Calculated properties

crystal & space group & method & remark & result \\
\hline
tetragonal NbCuGe & No. 129 & r²SCAN & - & ratio of the second-greatest to the greatest of the three principal plasma energies 0.93; share of sunlight that a flat surface absorbs 44 %; transmittance of daylight through a film 10 nm thick 22 %; plasmonic quality −ε1/ε2 at 633 nm 0.00; reflectance at 633 nm 53 %; contrast of the reflectance between polarisations at 633 nm 3 points \\
tetragonal FeSn$_4$ & No. 123 & r²SCAN & - & ratio of the second-greatest to the greatest of the three principal plasma energies 1; share of sunlight that a flat surface absorbs 32 %; transmittance of daylight through a film 10 nm thick 9 %; plasmonic quality −ε1/ε2 at 633 nm 0.23; reflectance at 633 nm 70 %; contrast of the reflectance between polarisations at 633 nm 2 points \\
orthorhombic TiSeCl & No. 62 & r2SCAN+D4 & only rough, in a semimetal & ratio of the second-greatest to the greatest of the three principal plasma energies 0.12 \\
rhombohedral Ni$_3$TeSe & No. 146 & r2SCAN+rVV10 & - & ratio of the second-greatest to the greatest of the three principal plasma energies 1; share of sunlight that a flat surface absorbs 39 %; transmittance of daylight through a film 10 nm thick 31 %; plasmonic quality −ε1/ε2 at 633 nm 0.40; reflectance at 633 nm 59 %; contrast of the reflectance between polarisations at 633 nm 2 points \\
tetragonal Y$_2$Cu$_2$In & No. 127 & r²SCAN & - & ratio of the second-greatest to the greatest of the three principal plasma energies 0.66; share of sunlight that a flat surface absorbs 41 %; transmittance of daylight through a film 10 nm thick 34 %; plasmonic quality −ε1/ε2 at 633 nm 0.23; reflectance at 633 nm 54 %; contrast of the reflectance between polarisations at 633 nm 8 points \\
Pd6Au5Ge & Immm & r²SCAN & - & ratio of the second-greatest to the greatest of the three principal plasma energies 0.91; share of sunlight that a flat surface absorbs 36 %; transmittance of daylight through a film 10 nm thick 28 %; plasmonic quality −ε1/ε2 at 633 nm 0.48; reflectance at 633 nm 63 %; contrast of the reflectance between polarisations at 633 nm 4 points \\
orthorhombic Y$_4$SiTe$_3$ & No. 65 & r²SCAN & - & ratio of the second-greatest to the greatest of the three principal plasma energies 0.88; share of sunlight that a flat surface absorbs 62 %; transmittance of daylight through a film 10 nm thick 48 %; plasmonic quality −ε1/ε2 at 633 nm 0.00; reflectance at 633 nm 32 %; contrast of the reflectance between polarisations at 633 nm 5 points \\
tetragonal Fe$_4$Al$_3$Si & No. 123 & r²SCAN & - & ratio of the second-greatest to the greatest of the three principal plasma energies 1; share of sunlight that a flat surface absorbs 47 %; transmittance of daylight through a film 10 nm thick 29 %; plasmonic quality −ε1/ε2 at 633 nm 0.00; reflectance at 633 nm 48 %; contrast of the reflectance between polarisations at 633 nm 5 points \\
tetragonal HoSe$_2$ & No. 129 & r2SCAN+rVV10 & - & ratio of the second-greatest to the greatest of the three principal plasma energies 1; share of sunlight that a flat surface absorbs 47 %; transmittance of daylight through a film 10 nm thick 79 %; plasmonic quality −ε1/ε2 at 633 nm 0.00; reflectance at 633 nm 51 %; contrast of the reflectance between polarisations at 633 nm 35 points \\
orthorhombic Hf$_2$NbSn & No. 63 & r²SCAN & - & ratio of the second-greatest to the greatest of the three principal plasma energies 0.99; share of sunlight that a flat surface absorbs 46 %; transmittance of daylight through a film 10 nm thick 23 %; plasmonic quality −ε1/ε2 at 633 nm 0.00; reflectance at 633 nm 51 %; contrast of the reflectance between polarisations at 633 nm 4 points \\
trigonal Mn$_4$Fe$_2$Ga$_3$ & No. 164 & r²SCAN & - & ratio of the second-greatest to the greatest of the three principal plasma energies 1; share of sunlight that a flat surface absorbs 42 %; transmittance of daylight through a film 10 nm thick 30 %; plasmonic quality −ε1/ε2 at 800 nm 0.209; reflectance at 800 nm 56 %; contrast of the reflectance between polarisations at 800 nm 10 points \\
cubic Ti$_3$AlC$_4$ & No. 221 & r²SCAN & - & ratio of the second-greatest to the greatest of the three principal plasma energies 1; share of sunlight that a flat surface absorbs 45 %; transmittance of daylight through a film 10 nm thick 30 %; plasmonic quality −ε1/ε2 at 532 nm 0.00; reflectance at 532 nm 45 %; contrast of the reflectance between polarisations at 532 nm 0 points \\